Simulation summary

We ran AM05 on a neutral vacancy on the vanadium sublattice in VHf2TaC4 in R-3m (32-atom supercell) and found that its electronic density of states near the Fermi level (within about 0.4 eV) is 0.317 states/eV per atom.
When Re substituting for Mo (next to 12 Al) in Mo2NiAl5 in P4/mmm (1 in 8) is calculated with DFT-PBEsol, the electronic density of states near the Fermi level (within about 0.4 eV) is 0.648 states/eV per atom.